Simulation summary

the reaction SiH3CH3* → SiH2CH3* + H* on Si-terminated NbSi2(10-12) precovered with 13.7 Si per nm², 1.53 nm² cell; rev-vdW-DF2 (remark: not checked against measurements; the layer has a lower arrangement that the search missed); reaction energy with each species adsorbed separately -0.82 eV
α-cristobalite SiO2(101) with a single-silanol density of 4.9 nm⁻², band of the Si-O stretch of OH bonded to Si (mixed with the bend of OH bonded to Si; motion of the slab's own bonds; the lower in wavenumber of 2 such; one mode per cell) at the reacting site before the step O-MoOCl3* + H2S → O-MoOCl2(SH)* + HCl (earlier: MoOCl4 binds at O-H and loses Cl as HCl), supercell cross-section 1.6 nm²; r2SCAN+rVV10 (remark: such values missed their lab check in r2SCAN+rVV10; less sure, as it couples to atoms that were held); harmonic normal-mode frequency 881 cm-1
sapphire (Al2O3), substitutional arsenic on the aluminum site (As_Al), total magnetic moment 0 μB for q = -2 and 1 μB for q = -3; DFT-HSE06 (remark: one charge is never the lowest (negative U); such barriers missed their lab check, and real ones can be far lower); classical electron-capture energy barrier from the crossing of the configuration-coordinate curves, initial charge -2 0.34 eV
amorphous InGa3Zn2O8 capped with amorphous HfO2, Hf atom (bonded to 6 O at 2.04 to 2.24 Å; 3.4 Å from the defect's centre; at the interface) at an O vacancy with added N (charge +3; spin moment 2 μB; 0.1 Å into the amorphous HfO2 from the interface) in a stack; r2SCAN ΔSCF on HSE06 geometries (remark: atoms' shifts narrowly missed their lab check; one small model of the interface; the mean of any spin-split line; includes a wider rearrangement of the stack; atoms move off their sites; the frozen core made Hf's shifts 21% too large in test molecules); Hf 4f CLS vs. the same atom with the defect absent 0.74 eV
Ni(EtCp)2 adsorbed on Ni/Si-terminated NiSi(111) precovered with 7.8 Ni per nm², cell cross-section 1.54 nm^2; optB88-vdW//rev-vdW-DF2 (remark: the same calculation in rev-vdW-DF2 missed its lab check on clean surfaces; an adsorbate's ring lies on the surface, and has nearly left its metal; it binds differently on the clean surface); change in adsorbate binding energy from the clean surface (positive = weakened, negative = strengthened) -0.49 eV
CHCHCCH adsorbed on the Pt(111) surface; rev-vdW-DF2 (remark: this method missed its lab check); formation energy relative to CH4(g) and H2(g) 4.26 eV
reaction CH3OH* → CH3* + OH* on Ru(10-15) precovered with 2.2 tmm per nm², 1.35 nm² cell, tmm: trimethylenemethane; harmonic transition-state theory on rev-vdW-DF2 (remark: this method missed its lab check on clean surfaces' barriers; the layer has a lower arrangement that the search missed; counts from the reactant's rearranged layer; the search may have missed a lower arrangement of the layer); log10(reaction probability per collision from the gas) at 300 °C, site blocking by the layer ignored -8.6
clean Ir(111) surface, band of the C-C stretch of CH bonded to two C and Ru (mixed with the C-C stretch of CH2 bonded to two C; bend of CH bonded to two C and Ru; the higher in wavenumber of 2 such; 2 modes per cell) at the reacting site after the step Ru(EtCp)2 → C14H17Ru* + H* (Ru(EtCp)2 dissociates at a C-H bond of an ethyl's CH3), supercell cross-section 1.0 nm²; rev-vdW-DF2 (remark: not checked against measurements; the product may have lower forms); infrared intensity I_⊥ (per cell, field perpendicular to the surface plane) 3.1 km/mol
the reaction Al(acac)(CH3)2* → Al(CH3)2* + acac* on Cu(111), acac: acetylacetonate; r2SCAN+rVV10//rev-vdW-DF2 (remark: this method puts whole depositions too far uphill); reaction energy with each species adsorbed separately 1.28 eV
Ce:MgZnO2 (Pmc2₁) at [Ce] = 6.6×10²⁰ cm⁻³, i.e. 3.12% of the Mg sites, chemically ordered alloy, periodic neutral impurities, r2SCAN lattice of the undoped host, spin-orbit coupling neglected; LAK on r2SCAN geometries (remark: not checked against measurements); electron–dopant coupling strength (RMS matrix element × cell volume, Δk = 0.56 Å⁻¹, 0.78 eV from the CB edge) 67 eV Å³
clean Ti(0001) surface, N atom (in C5H14NSi; bonded to 2 C and Si, and to Ti of the surface) of reacted SiMe3(NMe2) (split into C5H14NSi (on Ti) and H (on Ti)), at a coverage of 0.84/nm²; PBEsol ΔSCF on r2SCAN+rVV10 geometries (remark: not checked against measurements; other products may be lower); core-level N 1s binding-energy shift (relative to N bonded to 2 C and Si in gaseous SiMe3(NMe2), after adding the adsorbate-free surface's work function) 0.16 eV
zinc-blende GaAs (F-43m), vacancy of As next to interstitial H, net spin 1 μB at charge -1 and 0 μB at charge -2; DD-r2SCAN (remark: one charge is never the lowest (negative U); the same atoms are lower as another defect); total mass-weighted distortion ΔQ (-1/-2) 13.39 amu^½ Å; peak atomic displacement for the -1/-2 charge-state pair 1.29 Å
sixfold-coordinated site on GaF3(01-12), reaction Ga* + 3 F* + 2 HBr(g) → Ga vacancy + GaFBr2(g) + 2 HF(g) at a top Ga atom (originally bonded to 6 F), 2.01 nm^2 surface supercell; HSE06-D3(BJ)//r2SCAN+rVV10 (remark: r2SCAN+rVV10 missed its lab check on which materials etch); overall reaction energy per removed atom 2.88 eV
diamond (C), substitutional osmium atom (Os_C), charge +1, spin 1/2, about D2d symmetry, nucleus: Os with 12 C at 1.83 to 2.59 Å, part of the defect and with the most spin; DFT-HSE06; local spin population from Voronoi analysis 0.727 electrons; s-orbital spin population in the atom's PAW sphere 0.071 electrons; p-orbital spin population in the atom's PAW sphere 0.003 electrons; atomic d spin population ρ_d (PAW sphere) 0.742 electrons; f-orbital spin population in the atom's PAW sphere -0.007 electrons
reaction Ni(cyclo[C(CHCH3)CHCHCHCH])(EtCp)* → Ni(EtCp)* + cyclo[C(CHCH3)CHCHCHCH]* on Al-terminated NiAl(100); harmonic transition-state theory on r2SCAN+rVV10//rev-vdW-DF2 (remark: the same calculation in rev-vdW-DF2 missed its lab check on barriers); log10 of the site-normalized backward rate constant in s⁻¹ at unit coverages, 300 °C -1.8
ZrSiO4 (I4_1/amd), substitutional ruthenium on the silicon site (Ru_Si); DD-RSH-CAM; PL band width W(300 K) for hole capture by the -1 state 0.73 eV